r²SCAN on r²SCAN+rVV10 geometries gives a polar o-phase (Pca21) Hf0.5Zr0.5O2 (011) film with 8 layers of metal ions and vacuum on both sides (c as the polar axis, Hf and Zr alternating plane by plane, 2 O removed from each face of the 37 Å² slab cell with 2 F added for each one) (remark: not checked against measurements; includes the effect of the field from its faces' net charge; rough, as the bare film leaves this phase) a ΔE per O → 2 F exchange vs. the bare slab (HF in, H2O out, negative if favorable) of -2.015 eV.

PBEsol on r²SCAN+rVV10 geometries gives a polar o-phase (Pca21) ZrO2 (001) film with 6 layers of metal ions and vacuum on both sides (bulk polarization along c, 1×2 supercell, F⁻ bound to the positive termination and F in place of O on the negative one, 1 of each per 53 Å² cell) (remark: not checked against measurements; includes the effect of the field from its faces' net charge; rough, as the bare film leaves this phase) a total-energy change from the pristine slab per charge pair introduced at the surfaces, with HF as reactant and H2O as product (negative = exothermic) of -1.980 eV.

r²SCAN on r²SCAN+rVV10 geometries gives a polar o-phase (Pca21) HfO2 (011) film with 8 layers of metal ions and vacuum on both sides (top and bottom surfaces each losing 1 O per 37 Å² cell and gaining 2 F per O lost, polar direction c) (remark: not checked against measurements; includes the effect of the field from its faces' net charge; it may have no barrier to the lower form; rough, as the bare film leaves this phase; only metastable) a ΔE per O → 2 F exchange vs. the bare slab (HF in, H2O out, negative if favorable) of -2.167 eV.